Calculated properties

r²SCAN+rVV10 gives polar orthorhombic (Pca21) ZrO2 with Be on 3.12% of the cation sites and compensating vacancies on 1.56% of the O sites ((001) film at +2% biaxial strain, one quasi-random Zr31BeO63 cell, uniform polarization reversal with the polar and spacer layers swapping roles) a cell volume per cation at the saddle point of 35.24 Å^3 and a theoretical electronic band gap (at the transition state) of 4.25 eV.
PW6B95-D3(BJ)//ωB97X-D3(BJ) gives the gas-phase abstraction Sc(Me-amd)3 + CH3 → Sc(CH3NC(CH2)NCH3)(Me-amd)2 + CH4 (Me-amd: N,N'-dimethylacetamidinate) (remark: the same calculation in ωB97M-V missed its lab check on activation energies) a ΔH‡(298 K) relative to separated reactants on the doublet surface of 27.9 kJ/mol.